Simulation summary

We ran r²SCAN on antiperovskite Ni3CdC and found that its enthalpy of formation is 0.02 eV atom⁻¹.
When Rb3(CO3)F [R3m, rhombohedral] is calculated with r2SCAN+rVV10, the enthalpy of formation is -2.14 eV atom⁻¹.
We ran r2SCAN+rVV10 on lead(II) oxide [C2/c, monoclinic] and found that its enthalpy of formation is -1.25 eV atom⁻¹. Experiment gives PbO (α, tetragonal, P4/nmm) a formation enthalpy of -219 kJ/mol.
We ran r²SCAN on K3Pd4Au11 [P6/mmm, hexagonal] and found that its enthalpy of formation is -0.22 eV atom⁻¹.
When Nb2Sb3S4Cl [P-6m2, hexagonal] is calculated with vdW-DF-cx, the enthalpy of formation is -0.79 eV atom⁻¹.
When β-silver telluride is calculated with r²SCAN, the enthalpy of formation is -0.09 eV atom⁻¹. In experiments on Ag2Te (P21/c), the formation enthalpy is -36 kJ/mol (monoclinic, 298 K).
We ran r2SCAN+rVV10 on Sr3SiI2 [C2/m, monoclinic] (spin-restricted) and found that its enthalpy of formation is -1.26 eV atom⁻¹.
We ran r²SCAN on Cs2ZnSb4O8 [P-4] and found that its enthalpy of formation is -1.49 eV atom⁻¹.
When CsRbPb2F6 [Amm2] is calculated with r²SCAN, the enthalpy of formation is -2.69 eV atom⁻¹.
We ran r2SCAN+D4 on HgNbVO6 [Cm, monoclinic] and found that its enthalpy of formation is -2.22 eV atom⁻¹.
We ran HSE06 on ordoñezite (zinc antimonate) and found that its enthalpy of formation is -1.45 eV atom⁻¹.
When trigonal yttrium oxysulfide is calculated with r²SCAN, the enthalpy of formation is -3.52 eV atom⁻¹.
When NaCl-type thorium monoselenide is calculated with r2SCAN+rVV10, the enthalpy of formation is -1.74 eV atom⁻¹.
When rhombohedral cesium germanium bromide [R3m, rhombohedral] is calculated with r²SCAN, the enthalpy of formation is -1.24 eV atom⁻¹.
We ran r²SCAN on BaPd2As4 [I4/mmm, tetragonal] and found that its enthalpy of formation is -0.57 eV atom⁻¹.
We ran r2SCAN+rVV10 on KBiHgSe3 [Cmcm] and found that its enthalpy of formation is -0.66 eV atom⁻¹.